At the r2SCAN level, AgB [P3̄m1, trigonal] shows an E_form of 0.44 eV per atom.
At the r2SCAN+rVV10 level, ScYPt2 [Amm2] (remark: doubtful: it includes the strain energy of another functional's geometry) shows an E_form of -1.29 eV per atom.
According to PBEsol+D3(BJ)+SOC, GaAlPSb [P222₁, orthorhombic] has an E_form of -0.18 eV per atom.
At the PBEsol level, Ba₂SeF₂ [I4/mmm, tetragonal] shows an E_form of -3.16 eV per atom.
According to r2SCAN, CaIn₂O₄ [Fd3̄m, cubic] has an E_form of -2.25 eV per atom.
At the PET-OMat-S (machine-learned potential) level, Nb₂PtAu [I4/mmm, tetragonal] shows an E_form of -0.34 eV per atom.
At the PET-MAD-S 1.6 (machine-learned potential) level, Ti₄NbMo₃C₄ [R3m, rhombohedral] shows an E_form of -0.57 eV per atom.
According to TM, Mg₂AgGaTe₄ [I4̄2m, tetragonal] has an E_form of -0.49 eV per atom.